Calculated properties

PBEsol gives a NbPd(110) slab [P4/mmm, No. 123] (5.9 Å thick film) a specific surface energy of 2.4 J m⁻².

EAM (force field) predicts that a Co3PdNi2(110) slab [P4/mmm, No. 123] (7.1 Å thick film) has a specific surface energy of 1.9 J m⁻².

PBEsol predicts that a Zr3Ir(100) slab [I-42m, No. 121] (13.3 Å thick film) has a specific surface energy of 2.1 J m⁻².

PBEsol gives a Ga3NPSb(100) slab [Imm2, No. 44] (5.5 Å thick film) a specific surface energy of 0.7 J m⁻².

EAM (force field) gives a WPd2(100) slab [Immm, No. 71] (6.9 Å thick film) a specific surface energy of 2.1 J m⁻².

PBEsol gives the (101) surface of HgS [P42/mnm] (14.4 Å film) a specific surface energy of 0.2 J m⁻².

r2SCAN+D4 gives the (11-20) surface of B4P2AsSb [R3m] (5.1 Å film) a specific surface energy of 1.6 J m⁻².

r2SCAN predicts that a UCuGa(11-20) slab [P63/mmc, No. 194] (6.9 Å thick film) has a specific surface energy of 1.5 J m⁻².

PET-OMat-S (machine-learned potential) gives the (110) surface of HfAuCuZn [F-43m] (4.5 Å film) a specific surface energy of 1.3 J m⁻².

HSE06 predicts that the (010) surface of TaNb2Mo3 [Amm2] (6.4 Å film) (remark: doubtful: it includes the strain energy of another functional's geometry) has a specific surface energy of 3.4 J m⁻².

vdW-DF3-opt1 predicts that the (110) surface of V3PN [Cmcm] (11.7 Å film) (remark: doubtful: it includes the strain energy of another functional's geometry) has a specific surface energy of 2.5 J m⁻².

HSE12s+SOC gives a HfZr2(10-11) slab [P6/mmm, No. 191] (10.0 Å thick film) (remark: doubtful: it includes the strain energy of another functional's geometry) a specific surface energy of 2.0 J m⁻².

HSE03 predicts that the (001) surface of CeO [Fm-3m] (14.8 Å film) (remark: doubtful: it includes the strain energy of another functional's geometry) has a specific surface energy of 1.1 J m⁻².

r2SCAN+D3(BJ) gives a KRhTe2(10-10) slab [P-3m1, No. 164] (17.7 Å thick film) a specific surface energy of 0.6 J m⁻².

PBEsol predicts that a SrAl2As2(11-20) slab [P63/mmc, No. 194] (8.0 Å thick film) has a specific surface energy of 0.8 J m⁻².

PET-MAD-S 1.6 (machine-learned potential) predicts that the (100) surface of TiMoN [P4/nmm] (7.6 Å film) has a specific surface energy of 3.2 J m⁻².